Computed values

Formula; Symmetry; Case; Method; Bader charge of Sb (on the site nearest the fault plane) [e]; Shortest Sb-As distance (on the site nearest the fault plane) [Å]; Displacement of Sb off its site (on the site nearest the fault plane) [Å]; Bader charge of Sb (far from the fault) [e]; Shortest Sb-As distance (far from the fault) [Å]; Displacement of Sb off its site (far from the fault) [Å]
BAs; F-43m; Sb_B at the (111) CTB, rotational twin, defect charge q = 0; r²SCAN (VASP); 0.5; 2.518; 0.30; 0.5; 2.512; 0.22